Q: What does DFT (PBEsol) give for tetragonal HfPtPdCu (100) [No. 119] (t$_{film}$ = 4.0 Å)?
A: The surface formation energy is 2.2 J m⁻².

Task: estimate the PET-OMat-S (machine-learned potential) result for monoclinic Fe$_3$RuP$_4$ [No. 5].
Answer: ΔE$_f$ -0.3 eV/atom

Task: estimate the HSE03 result for orthorhombic NbFeGe (100) [No. 62] (t$_{film}$ = 12.5 Å) (remark: doubtful: it includes the strain energy of another functional's geometry).
Answer: surface formation energy 2.7 J m⁻²

Q: What does r2SCAN meta-GGA give for a neutral strontium-site vacancy (VSr) in monoclinic Sr$_2$CrNbO$_6$ [No. 12] (pure-element reservoirs, 30-atom supercell) (remark: not the ground state)?
A: The formation energy E$_f$ is 7.4 eV.

Task: estimate the HSE06 hybrid DFT result for Cu substituting for Co in TiCoNiZn [I-4m2] (1 in 8).
Answer: substitution energy E$_{sub}$ 0.2 eV

Q: What does DFT-LDA give for MgBi2O4 [C2/m]?
A: The calculated energy gap is 2.1 eV.

Q: What does PET-OMat-S (machine-learned potential) give for Y4Ag3Zn [P4/mmm]?
A: The lowest Γ-point phonon frequency excluding acoustic modes (imaginary reported as negative) is 50.33 cm^-1.

Q: What does DFT (PBEsol) give for S substituting for N in UNCl [P4/nmm] (1 in 8)?
A: The net μ$_{spin}$ per cell is 16.99 μ_B and the max. atomic spin moment m$_s$ is 1.691 μ_B.

Q: What does r2SCAN+D3(BJ) give for a sheet of 1T-TaS2 [P-3m1] (1 layer)?
A: The ΔE$_f$ is -1.2 eV/atom.

Task: estimate the HLE17 result for a (100) surface slab of FePt$_2$Ni (roughly 9 angstroms thick).
Answer: density of states within about 0.2 eV of the Fermi energy 0.820 states/eV per atom, spin polarization P close to the Fermi level -68.88 % and max. atomic spin moment m$_s$ 3.271 μ_B

Task: estimate the rev-vdW-DF2 result for carbon on the nitrogen site (CN) (next to 3 Hf and 3 Zr) in rhombohedral Hf$_2$ZrN$_2$ [No. 160] (1/14 substitution) (remark: doubtful: it includes the strain energy of another functional's geometry).
Answer: substitution energy E$_{sub}$ 1.9 eV

Task: estimate the MACE-MPA-0 (machine-learned potential) result for neutral interstitial silver (Ag$_{i}$) in rhombohedral Ag$_4$Cu$_3$ [No. 160] (28-atom cell, Ag-rich growth conditions).
Answer: formation energy E$_f$ 1.6 eV